Calculated properties

HfSn<sub>3</sub>S<sub>4</sub>Se<sub>4</sub>, 2D sheet by HSE06@PBE (remark: doubtful) -> electron affinity 5.5 eV
ZnTeO<sub>4</sub> (space group P2/c) by PBE -> calculated smallest direct gap 0.927 eV